the reaction Ru(CH2CHCHCH2)(PhEt)* → Ru(CH2CHCHCH)(PhEt)* + H* on Ru(10-15) precovered with 5.9 NH per nm², 1.69 nm² cell, PhEt: ethylbenzene by RPBE//rev-vdW-DF2 (remark: the layer rearranges into a higher form than its reference, and a lower one may exist; the search may have missed a lower arrangement of the layer; the reactant is unbound in this method, so this means little) -> activation energy from the adsorbed reactant 0.82 eV
Ir(CH2CHCH2)3* → Ir(CH2CHCH2)2(CH2CCH2)* + H* on Ir(111) precovered with 3.1 CH2CHCH2/nm², 1.61 nm² cell by r2SCAN+rVV10//rev-vdW-DF2 (remark: the same calculation in rev-vdW-DF2 missed its lab check on clean surfaces' barriers) -> activation energy from the adsorbed reactant 0.66 eV
reaction Mo(CH2CHCH2)Cp(CO)2* → Mo(cyclo[CCHCHCHCH])(CH2CHCH2)(CO)2* + H* on Mo(321) precovered with 1.8 CH2CHCH2 per nm², 1.67 nm² cell by RPBE//rev-vdW-DF2 (remark: the layer rearranges into a higher form than its reference, and a lower one may exist; an adsorbate's ring lies on the surface, and has nearly left its metal; the search may have missed a lower arrangement of the layer) -> activation energy from the adsorbed reactant 1.04 eV